[HSE] Co2Si [Fm-3m], +2% biaxial strain in the (001) plane, other dimensions held: magnetic moment per atom = 0.44 μ_B/atom
[HSE] La2CoNiO6 [R-3], +2.4% shear strain between [11-20] and [1-100]: magnetic moment per atom = 0.30 μ_B/atom
[GGA-PBEsol] Fe2Mn2Al [No. 166]: magnetic moment per atom = 0.78 μ_B/atom
[AM05] WVTiC3 [No. 174]: magnetic moment per atom = 0.00 μ_B/atom
[HISS] MnSi2 [P6422]: magnetic moment per atom = 1.01 μ_B/atom
[GGA-PBEsol] Ta3W6NbCo2 [No. 71]: magnetic moment per atom = 0.07 μ_B/atom
[GGA-PBEsol] CuCdZnO3 [No. 164]: magnetic moment per atom = 0.17 μ_B/atom
[PBEsol+SOC] VFeF6 [No. 148]: magnetic moment per atom = 0.37 μ_B/atom